Formula, Symmetry, Case, Method, Remark, Result
vapor-phase elimination of atomic I from GaHI to give GaH, -, -, ωB97M-V//ωB97X-D3(BJ), not checked against measurements, bond dissociation energy at 0 K 1.57 eV
clean RuAl(110), -, "surface Ru atom (bonded to 6 Al and 4 Ru, and to F of the adsorbate; level with the adsorbate-free surface's top heavy atom; one of 3 alike) beside reacted SF4 (split into FS (on Ru), F (on Al) and 2 × F (on Al and Ru)), coverage = 1.00/nm2", r2SCAN on r2SCAN+rVV10 geometries, other products may be lower, "Bader charge of Ru (ground state) -1.51 e; Bader charge of Ru (with the core hole, counting its charge) -1.39 e; range of the initial-state Ru 3d5/2 shifts over the like atoms (highest less lowest) 0.05 eV"
oxygen adatom on amorphous HfO2 with a surface OH density of 6.7 per nm², -, adsorbate loading of 0.84 per nm², ωB97M-V//r2SCAN+rVV10, "not checked against measurements; one small patch, and a learned potential made the glass; a bond of the surface opens", adsorption energy (negative if bound) -2.43 eV; adsorption energy (against half a free O2 molecule) 0.24 eV
one Ag atom on free-standing graphene with a six-atom hole (one ring) whose 6 rim atoms each carry one F, -, -, r2SCAN+rVV10, this method missed its lab check, "binding energy (at its deepest site, against the free atom, positive if bound) 0.27 eV; energy relative to the free atom (at the transition state for passing through) 1.61 eV; energy relative to bulk Ag (at its deepest site) 2.89 eV; energy relative to bulk Ag (at the transition state for passing through) 4.77 eV; energy relative to an adatom on the pristine sheet (at its deepest site) 0.01 eV; energy relative to an adatom on the pristine sheet (at the transition state for passing through) 1.88 eV"
gaseous tetrakis(diethylamido)titanium (Ti(NEt2)4), -, "C atom (bonded to 2 H, N and C; one of 8 alike), gas phase, single molecule", HSE06 ΔSCF on r2SCAN+rVV10 geometries, -, "core-level C 1s binding energy (from the vacuum level, calibrated to one measured line) 290.69 eV; core-level C 1s binding-energy shift (relative to C bonded to 4 H in gaseous CH4) -0.15 eV"
3C-SiC, F-43m, "interstitial O, neutral, 1e20 defects/cm³", HSE06 (partly with r2SCAN force constants) + T-matrix and Boltzmann transport, "the same calculation in r2SCAN missed its lab check; from a small supercell, whose images affect the defect strongly; rough, as an atom is too loosely held to be harmonic", mean phonon-defect scattering rate from the force-constant change alone (2 THz) 8.5 ns⁻¹; mean phonon-defect scattering rate from the force-constant change alone (3 THz) 120 ns⁻¹; mean phonon-defect scattering rate from the force-constant change alone (4 THz) 20 ns⁻¹; mean phonon-defect scattering rate from the force-constant change alone (6 THz) 42 ns⁻¹; mean phonon-defect scattering rate from the force-constant change alone (8 THz) 84 ns⁻¹; mean phonon-defect scattering rate from the force-constant change alone (12 THz) 53 ns⁻¹
a-SiO2 with an OH site density of 4.1 sites/nm², -, "reaction O-[C6H15Si]* + Hf(NMe2)4 → O-Hf(NMe2)3* + [C6H15Si]NMe2 (Hf(NMe2)4 = tetrakis(dimethylamido)hafnium) at a full inhibitor layer of butyl(dimethylamino)dimethylsilane (bound by SiMe2(nBu)(NMe2) + H* → SiC6H15* + C2H7N; 2.1 per nm²), less one molecule per cell,, cell footprint 1.45 nm²", optB88-vdW//r2SCAN+rVV10, not checked against measurements; one patch of a glass that a learned potential made; the slab has a lower form, reaction energy (from the separated reactants to the adsorbed products) -0.81 eV; reaction energy (from the separated reactants to the separated products) -0.04 eV
gaseous BCl2(NEtMe), -, name: dichloro(ethylmethylamino)borane, PBE0-D3(BJ)//ωB97X-D3(BJ), not checked against measurements, adiabatic ionization energy 8.83 eV